First-principles data

crystal & case & method & result \\
\hline
β-Ga2O3 & substitutional rhenium impurity at the gallium site (ReGa), charge +1, spin 3/2, on the Ga site with 6 O at a mean 2.00 Å, about Cs symmetry, nucleus: Ga with 4 O at 1.83 to 1.86 Å, 3.39 Å from the atom with the most spin, mean of 2 alike & DD-PBE0 on HSE06 geometries & ⁶⁹Ga quadrupolar coupling constant CQ 16.8 MHz; integrated spin magnetization in the atom's Voronoi volume 0.006 electrons \\
gallium nitride GaN & scandium–manganese defect pair (ScGa–MnGa), charge +1, spin 3/2, about Cs symmetry, nucleus: Ga with 4 N at 1.92 to 1.97 Å, 3.24 Å from the atom with the most spin, mean of 2 alike & HSE06 hybrid DFT & ⁶⁹Ga quadrupolar coupling constant CQ 16.0 MHz; asymmetry of the EFG tensor 0.63; integrated spin magnetization in the atom's Voronoi volume 0.011 electrons; s-orbital spin population in the atom's PAW sphere 0.003 electrons; l = 1 component of the spin population in the atom's PAW sphere 0.007 electrons \\